Compound, Space group, Case, Method, Remark, Result, measured
Y4ScS4(110) surface, I4/m, d_slab = 11.9 Å, r2SCAN meta-GGA, -, surface formation energy 1.08 J m-2, -
CaMgSb2(100) surface, Pmmn, d_slab = 6.5 Å, vdW-DF-cx, -, work function φ 4.01 eV, -
Hf3Ge2, P4/mbm, -, TM, -, D(E) averaged from about 0.4 eV below to about 0.4 eV above EF 0.653 states/eV per atom, -
Mo4C3(11-20) surface, R3m, d_slab = 6.0 Å, r²SCAN+SOC, -, calculated VBM–CBM gap 0.00 eV, -
Sn5TeSe5, P-1, "S on the Se site (site 1 of 3), sublattice concentration 1/15", DFT (PBEsol), -, substitution energy 0.02 eV, -
LaNi2BiAs(100) surface, P4/nmm, d_slab = 8.8 Å, DFT (PBEsol), "doubtful: the cells may differ in a second way, such as a distortion that only some of them made, so their differences needn't come from the stated change", surface formation energy 0.91 J m-2, -
Pd6TeSe7, Cm, -, HSE06+D3(BJ), doubtful: it includes the strain energy of another functional's geometry, mixing enthalpy with respect to R-3m Pd3Te4 and R-3m Pd3Se4 4.345 meV atom⁻¹, -
Ti4NbCN4, R-3m, "P on the N site (next to 6 Ti), dopant: P, 8.33%", r2SCAN meta-GGA, -, unit-cell edge length a 3.068 angstrom; lattice parameter c 37.73 angstrom; mean dopant-site bond length (CN = 6) 2.345 angstrom; relative variation of the volume per atom 3.983 %, -
karrooite (magnesium dititanate), Cmcm, "Si on the O site (next to 2 Mg and 2 Ti), sublattice concentration 1/30", r²SCAN+rVV10, -, total spin magnetic moment of the cell 2 μB; maximum site-projected spin moment 0.752 μB, -
Ti2Sn2SSe7, P1, "neutral vacancy on the Se sublattice (site 4 of 5), 36-atom host supercell, chemical potentials taken from the elemental phases", r²SCAN+D3(BJ), doubtful: it includes the strain energy of another functional's geometry, formation enthalpy 0.80 eV, -
UB2, P6/mmm, -, r2SCAN meta-GGA, -, unit-cell edge length a 3.076 angstrom; lattice parameter c 4.022 angstrom, "a = 3.14, c = 4 Å (AlB2 type)"
PtTa2S2Se4, C2/m, -, rev-vdW-DF2, -, D(E) averaged from about 0.2 eV below to about 0.2 eV above EF 0.173 states/eV per atom, -
ScGeO, -, "(100) film, about 7 Å thick (on the ordered crystal's own axes), with Lu for the outermost Sc", r2SCAN meta-GGA, -, D(E) averaged from about 0.2 eV below to about 0.2 eV above EF 0.268 states/eV per atom, -
La2PtGa(010) surface, P2_1/m, d_slab = 10.8 Å, r²SCAN+SOC, doubtful: it includes the strain energy of another functional's geometry, surface formation energy 0.95 J m-2, -
Mg7AgSi4, Cm, far pair, WC, -, D(E) averaged from about 0.4 eV below to about 0.4 eV above EF 0.276 states/eV per atom, -
SnInSbTe4, R3m, "sheet, 2 layers", HSE06 hybrid DFT, doubtful, EA 5.15 eV, -
ZrNiCuAl, F-43m, -, r²SCAN+rVV10, -, mean atomic volume 14.3 Å3/atom, -
CoPt2Cu2(11-20) surface, R3m, d_slab = 5.3 Å, HSE06 hybrid DFT, doubtful: it includes the strain energy of another functional's geometry, surface formation energy 1.78 J m-2, -
GeSi7C7Sn, Cm, "neutral antisite Ge on the Si sublattice (site 5 of 7), 48-atom host supercell, chemical potentials taken from the elemental phases", DFT-LDA, doubtful: it includes the strain energy of another functional's geometry, formation enthalpy 1.02 eV, -
Bi3Te2S, P-3m1, "Se substituting for Te (6-fold site), 6.25% Se", HSE06+D3(BJ), -, calculated E_gap (HOMO-LUMO) 0.039 eV, -
Sr2Ga2Ge(010) surface, C2/m, d_slab = 6.3 Å, r2SCAN meta-GGA, -, average nearest-neighbor distance ⟨dNN⟩ 2.775 angstrom; vertical distance between the film's topmost and bottommost nuclei 4.469 angstrom; shortest interatomic distance 2.420 angstrom, -
Si6CGe5, C222, -, GFN1-xTB (tight binding), -, calculated maximum bandgap in the neighbourhood of the Fermi energy 0.201 eV; calculated E_gap (HOMO-LUMO) 0.201 eV, -
Hf2Ti6C5, Cm, "neutral C vacancy (site 1 of 4), 26-atom cell", SG4, -, D(E) averaged from about 0.4 eV below to about 0.4 eV above EF 0.624 states/eV per atom, -
La3Rh2C2N3, I4/mmm, -, SOGGA, -, D(E) averaged from about 0.4 eV below to about 0.4 eV above EF 0.297 states/eV per atom, -
corundum-type dititanium trioxide(11-20) surface, R-3c, d_slab = 5.0 Å, DFT (PBEsol), -, work function φ 3.68 eV, "Ti2O3 (R-3c): work function = 3.9 eV (single crystal, (10-12) face, UHV cleaved)"
Sr2Ir3CuGa4, P-4m2, "neutral Sr vacancy, 30-atom cell", r2SCAN meta-GGA, -, "avg. 1NN radial relaxation around the defect (+ outward, − inward) -0.040 angstrom; maximum host-atom displacement 0.107 angstrom", -
CsK2InBr4, I4/mmm, -, DFT (PBEsol), -, elastic stiffness c33 37.79 GPa; elastic stiffness c44 3.52 GPa; highest Γ-point phonon frequency of the simulation cell 121.6 cm-1; VRH Poisson's ratio 0.313; polycrystalline longitudinal elastic wave velocity vl 2.655 km s⁻¹; transverse sound velocity vt of the polycrystalline aggregate 1.384 km s⁻¹, -
CrPd2Au6, C2/m, "(010) surface, 7.9 Å film", DFT (PBEsol), not the ground state, work function φ 5.02 eV, -
MgNiSi, P4/nmm, -, DFT (PBEsol), -, mean atomic volume 14.8 Å3/atom, -
SrAlSiN3, P2_1, "neutral antisite Al on the Sr sublattice, 48 atoms/cell", DFT (PBEsol), -, total spin magnetic moment of the cell 1 μB; maximum site-projected spin moment 0.131 μB, -
WMn2Si, P4/mmm, "Ge on the Si site, sublattice concentration 1/8", r2SCAN meta-GGA, "doubtful: the moment doesn't fit the electron count, so bands are partly filled on this k-mesh", total spin magnetic moment of the cell 0.653 μB; maximum site-projected spin moment 0.054 μB, -
AlB2N3, P6_3/mcm, "2D form, 2L", rVV10, -, cleavage energy Ecl 0.35 J m-2, -